Crystal, System, Method, Remark, Result
oxygen vacancy with incorporated nitrogen near the interface between amorphous SiO₂ and the amorphous InGaZnO₄ beneath it, "within non-crystalline InGaZnO₄, 1.2 Å from interface no. 2", HSE06, one site in one model; this method missed its lab check, "isotropic part of the 14N hyperfine tensor at the atom with the largest spin, charge state +3 20.0 MHz"
oxygen vacancy with incorporated nitrogen near the interface between amorphous Al₂O₃ and the amorphous InGaZnO₄ beneath it, "within non-crystalline InGaZnO₄, 1.6 Å from interface no. 2", HSE06, one site in one model; this method missed its lab check, "isotropic part of the 14N hyperfine tensor at the atom with the largest spin, charge state +3 21.4 MHz"
"V_O with NH added, near the amorphous HfO₂/amorphous In₂O₃ interface", "within non-crystalline HfO₂, 0.0 Å from interface no. 1", HSE06, one site in one model; this method missed its lab check, "isotropic part of the 14N hyperfine tensor at the atom with the largest spin, charge state +1 23.5 MHz"